Q: What does HSE06//r2SCAN+rVV10 give for the removal of one surface atom as GeCl(g) on chlorine-terminated (100) surface of Si$_{0.5}$Ge$_{0.5}$ in the 2×1 reconstruction, each dimer atom singly capped, following adsorption of 1.6 oxygen atoms per square nanometer (surface area of 1.23 nm² per cell) (remark: not checked against measurements; a rebuilt layer, which a real surface needn't reach; an upper bound; one random arrangement of the alloy)?
A: The minimum removal energy over the sites sampled, any ligands coming from the surface is 3.95 eV.

Task: estimate the RPBE//r2SCAN+rVV10 result for the removal of one surface atom as SiF3(g) on silicon (110) surface, fully hydrogen-terminated with one H per top Si atom, after adsorbing 3.2 HF per nm² (surface area of 1.25 nm² per cell) (remark: not checked against measurements; a rebuilt layer, which a real surface needn't reach; an upper bound).
Answer: minimum removal energy over the sites sampled, any ligands coming from the surface 2.39 eV

Task: estimate the HSE06//r2SCAN+rVV10 result for the removal of one surface atom as H2O(g) on siloxane-bridged α-quartz SiO$_{2}$(0001) with 3.5 HF/nm² adsorbed on the bare surface (surface area of 1.44 nm² per cell) (remark: not checked against measurements; a rebuilt layer, which a real surface needn't reach; an upper bound).
Answer: minimum removal energy over the sites sampled, any ligands coming from the surface 1.38 eV

Task: estimate the r2SCAN+rVV10 result for the removal of one surface atom as InF3(g) on initially bare InP(110), after adsorbing 12.2 F per nm² (1.47 nm² cell) (remark: not checked against measurements; a rebuilt layer, which a real surface needn't reach; an upper bound).
Answer: minimum removal energy over the sites sampled, any ligands coming from the surface 5.41 eV